With PBEsol at r2SCAN's lattice, we obtain for As on Si's site next to S on C's site in 4H-SiC [P63mc] (4H polytype, charge +1, C3v symmetry, atom: the defect's S, with 3 Si and 1 As as neighbours) a highest local vibrational mode (LVM) frequency with only this atom allowed to move of 408 cm⁻¹.